HSE06 gives iron at an interstitial site in B-Ta₂O₅ (remark: a lower state may be missing; less sure for a partly filled d or f shell; an unsure finite-size correction; the carriers may be the host's own; a charge may not be stable; the host's gap is unsure; this method missed its lab check) a (+6/+3) defect level above the top of the valence band of 0.57 eV and a (+6/+3) defect level below the bottom of the conduction band of 4.19 eV. PBEsol gives Hf₀.₅Zr₀.₅O₂ (polar orthorhombic Pca2₁) doped with Ba on 3.12% of the cation sublattice and charge-balanced by vacancies on 1.56% of O sites (one Zr₁₆Hf₁₅BaO₆₃ quasi-random supercell as a single-domain (001) film, equibiaxial strain of +2%, Voigt axes set with 1 on the long axis and 3 on the polarization vector counted from the fluorite structure) (remark: not checked against measurements) an elastic stiffness C11 of 235 GPa, an elastic stiffness C22 of 327 GPa, an elastic stiffness C33 of 323 GPa, an elastic stiffness C23 of 99 GPa, an elastic stiffness C13 of 69 GPa and an elastic stiffness C12 of 69 GPa. ωB97M-V//ωB97X-D3(BJ) predicts that WOCl₄(C₂H₄)⁻(g) → WCl₄(C₂H₄)(g) + O⁻(g) (remark: not checked against measurements; a ground state's spin is unsure) has a dissociation energy at 0 K of 7.97 eV. optB88-vdW//rev-vdW-DF2 gives C₂H₂ adsorbed on Ru(0001) already carrying 3.9 O adatoms per square nanometre (supercell area of 1.02 nm²) (remark: the same calculation in rev-vdW-DF2 missed its lab check on clean surfaces) an adsorption energy (negative values indicate binding) of -2.47 eV and an adsorption energy difference from the bare surface (positive if weaker) of 0.53 eV. r²SCAN gives a free-standing 3.99 nm thick (111) film of CoSi2 [Fm-3m] (39 atomic layers, both faces Si-terminated and cut 0.77 Å above the next Co layer, 300 K, current along [10-1], by projection on atomic spheres) a proportion of the total ballistic conductance G_bal in atomic plane 1 from the top (a plane of silicon) of 1.4 %, a proportion of the total ballistic conductance G_bal in atomic plane 2 from the top (a plane of cobalt) of 7.6 %, a proportion of the total ballistic conductance G_bal in atomic plane 3 from the top (a plane of silicon) of 1.0 %, a proportion of the total ballistic conductance G_bal in atomic plane 4 from the top (a plane of silicon) of 0.8 %, a proportion of the total ballistic conductance G_bal in atomic plane 5 from the top (a plane of cobalt) of 6.0 % and a proportion of the total ballistic conductance G_bal in atomic plane 6 from the top (a plane of silicon) of 0.8 %. B2GP-PLYP-D3(BJ)//ωB97X-D3(BJ) predicts that the Cl-loss channel forming Ge(SiCl₃)Cl₂⁻ in DEA to gaseous Ge(SiCl₃)Cl₃ (remark: not checked against measurements) has a minimum energy thermochemically required for the reaction at 0 K of 0.18 eV. r²SCAN predicts that hexagonal Mg₃Ir [P6₃cm] (cell and coordinates from the r²SCAN meta-GGA) has a mean Fermi velocity vF of 7.03 ×10⁵ m/s. HSE06 gives a substitutional silicon impurity at the zirconium site in triclinic HfZrO₄ [P-1] (chemically ordered alloy) a lower end of the stable charge-state range of -2 e.